DFT results

When beta-CdP2 in P43212 is calculated with LDA, the ΔEf is -0.11 eV atom⁻¹.
We ran optB88-vdW on C1 Pb8 Si7 in R3m (remark: doubtful: it includes the strain energy of another functional's geometry) and found that its ΔEf is 0.61 eV atom⁻¹.
We ran SG4 on Ba2 Bi1 Li2 Sb1 in P-6m2 and found that its ΔEf is -0.89 eV atom⁻¹.
When Au1 Mn1 Pt6 in Fm-3m is calculated with HSE06 (remark: not the ground state), the ΔEf is -0.26 eV atom⁻¹.
When V2WTa2 in R-3m is calculated with vdW-DF-cx (remark: doubtful: it includes the strain energy of another functional's geometry), the ΔEf is 0.01 eV atom⁻¹.
When ordered AlP0.75As0.25 in R-3m is calculated with LDA (remark: doubtful: it includes the strain energy of another functional's geometry), the ΔEf is -0.35 eV atom⁻¹.
We ran PET-OMat-S (machine-learned potential) on Ba2 Ga3 In2 Si3 in C2 and found that its ΔEf is -0.22 eV atom⁻¹.
We ran PET-OMat-S (machine-learned potential) on Co2 Mn1 Pd1 in P4mm and found that its ΔEf is 0.00 eV atom⁻¹.
We ran PET-OMat-S (machine-learned potential) on Cu1 Lu1 Se2 in Pnma and found that its ΔEf is -1.18 eV atom⁻¹.
We ran vdW-DF-cx on ordered Cd0.25Hg0.375Zn0.375Te in P3m1 (remark: doubtful: it includes the strain energy of another functional's geometry) and found that its ΔEf is -0.22 eV atom⁻¹.
We ran r2SCAN on Al3 Co1 Ir2 Ti3 in P-62m and found that its ΔEf is -0.81 eV atom⁻¹.
When Fe4HfSi3 in P4/mmm is calculated with PBEsol, the ΔEf is -0.61 eV atom⁻¹.
When ordered Zr0.25Ti0.75 in Cmcm is calculated with r2SCAN, the ΔEf is 0.05 eV atom⁻¹.
When Au1 Ga1 Zr1 in F-43m is calculated with MS2, the ΔEf is -0.63 eV atom⁻¹.
We ran r2SCAN on As3 Ga5 In1 N3 in P3m1 and found that its ΔEf is -0.08 eV atom⁻¹.
When Ge2C in I-4m2 is calculated with LAK (remark: doubtful: it includes the strain energy of another functional's geometry), the ΔEf is 0.56 eV atom⁻¹.